Simulation summary

formula & space group & system & functional & remark & result \\
\hline
cadmium chloride CdCl$_{2}$ & R$\bar{3}$m & +1.5% uniaxial strain along [1-100], other dimensions held & DFT (LDA) & without LO-TO splitting & ω$_{max}$(Γ) 235 cm^-1 \\
OsNa$_{2}$Cl$_{3}$Br$_{3}$ & Fmm2 & - & DFT-r2SCAN & - & DOS within ~0.2 eV of E$_{F}$ 0.375 states/eV per atom; near-E$_{F}$ spin polarization -99.99 %; highest spin moment of any atom 1.517 Bohr magnetons \\